Calculated properties

Ca2InRh3O8 in R3m
functional: r2SCAN meta-GGA
shear modulus: 31.7 GPa
Young's modulus: 89.0 GPa
Poisson ratio: 0.41
density: 5.88 g/cm³
hydrostatic bulk modulus: 155 GPa
universal anisotropy index: 2.7

Sn2Al2Se5 in C2/m, No. 12
functional: r2SCAN+rVV10
bulk modulus: 29 GPa